Computed values

Within transition-state theory on rev-vdW-DF2//r2SCAN+rVV10, the reaction O-[C4H12NSi]* + CoCp2 → O-Co(C5H5)* + [C4H12NSi]C5H5 (CoCp2 = bis(cyclopentadienyl)cobalt) at a full inhibitor layer of bis(dimethylamino)dimethylsilane (bound by SiMe2(NMe2)2 + H* → SiC4H12N* + C2H7N; 2.1 per nm²) on a-SiO2 with a surface OH coverage of 4.1 per nm² (in-plane cell area 1.45 nm², pressure of the gas 10 Pa) (remark: not checked against measurements; from a constrained structure, not a true saddle; its electronic state is in doubt; one patch of a glass that a learned potential made; the slab has a lower form; with estimated vibrations) is found to have a log10 k_fwd (k_fwd in s⁻¹, adsorbed reactant) at 250 °C of -31.7.